Simulation summary

HSE06+D3(BJ)//r²SCAN+rVV10 predicts that the Zn_6 cluster on a 1T-SnS$_{2}$ monolayer (lowest form found, unreacted with the surface) (remark: the same calculation in r2SCAN+rVV10 missed its lab check; the flat form isn't level) has a binding energy per atom against free atoms (positive if bound) of 0.82 eV and an energy to split into adsorbed clusters of 4 and 2 atoms of -0.02 eV.